DFT results

formula	case	method	shortest Re-W distance from the solute [Å]	Bader charge of the Re solute [e]	Voronoi volume of the Re solute [Å3]
Re solute atom in the [001]-tilt Σ5 (210) symmetric grain boundary of bcc W	most energetically favourable site, 1 impurity atom per 0.90 nm²	DFT-r2SCAN	2.50	-0.73	15.8